Ba2CuO6Te [I4/mmm, tetragonal], temperature: 300, grain: 20
functional: HSE06
four-phonon scattering rate normalized to the total rate for heat-carrying phonons at 300 K (BTE at the HSE06 level): 21.5 %
Λ at κ_cum/κ_L = 0.5 (HSE06 phonon BTE, 300 K): 5.2 nm

BiTeY(101) [Pnma, orthorhombic]
functional: r²SCAN+rVV10
surface formation energy: 0.79 J/m2